Computed values

TiCoNi2Al2, (010) thin film, film thickness ~12 Å, plane indexed on the ordered lattice, Ge replacing the outermost Al atoms by r2SCAN => density of states within about 0.2 eV of the Fermi level 0.637 states/eV per atom